{"compound": "YCo3Al2", "space_group": "P6/mmm", "method": "r²SCAN", "average net Bader charge per Y atom [e]": 1.65, "average net Bader charge per Co atom [e]": -1.56, "average net Bader charge per Al atom [e]": 1.51}